Calculated properties

Task: estimate the r2SCAN, with a core hole result for SrCu3Te3 (R3m, #160) (element: Cu).
Answer: mean Cu 2p3/2 core-level binding energy from core-hole calculations 932.26 eV and ΔEB of Cu 2p3/2 (max − min over sites) 0.30 eV

Task: estimate the r2SCAN, with a core hole result for SrCu2Si2 (I4/mmm, #139) (element: Cu).
Answer: mean Cu 2p3/2 core-level binding energy from core-hole calculations 933.25 eV and ΔEB of Cu 2p3/2 (max − min over sites) 0.00 eV

Task: estimate the r2SCAN, with a core hole result for SrCuH (Cmcm, #63) (element: Cu).
Answer: mean Cu 2p3/2 core-level binding energy from core-hole calculations 932.85 eV and ΔEB of Cu 2p3/2 (max − min over sites) 0.00 eV

Q: What does r2SCAN, with a core hole give for hexagonal copper(II) selenide?
A: The mean Cu 2p3/2 core-level binding energy from core-hole calculations is 932.15 eV and the ΔEB of Cu 2p3/2 (max − min over sites) is 0.01 eV.